{"formula": "Cs10AgCu4Nb4SbTe20", "sg": "C2", "xc": "r²SCAN", "density ρ [g/cc]": 4.78, "energy above the convex hull of competing phases [meV per atom]": 18, "cohesive energy of the solid [eV/atom]": 3.26}
{"formula": "NaGaSi", "sg": "P4/nmm", "xc": "r²SCAN", "density ρ [g/cc]": 3.23, "energy above the convex hull of competing phases [meV per atom]": 74, "cohesive energy of the solid [eV/atom]": 2.93, "density of states at the Fermi level [per eV per atom]": 0.17}